Crystal, Space group, Theory, Remark, Transverse optical phonon frequency at the Γ point [cm^-1], expt.
delafossite CuCrO2, -, RPBE, the highest polar mode's, 620, -
cubic KCoF3, -, B3LYP, the highest polar mode's, 217, -
ZrS3, "P2_1/m, no. 11", PBE, the highest polar mode's, 517, -
TbPO4, "I4_1/amd, no. 141", B3LYP, the highest polar mode's, 1043, -
B1 NaBr, -, rev-vdW-DF2, -, 139, zone-centre TO phonon 134 cm⁻¹ (infrared reflectivity oscillator fit)
type-a KCuF3, -, BLYP, the highest polar mode's, 455, -
cubic TlI, -, HSEsol, -, 30.1, "zone-centre TO phonon 53 cm⁻¹ (CsCl type, infrared absorption)"
zincblende CuCl, "F-43m, no. 216", PBE, -, 132, zone-centre TO phonon 161 cm⁻¹ (zincblende)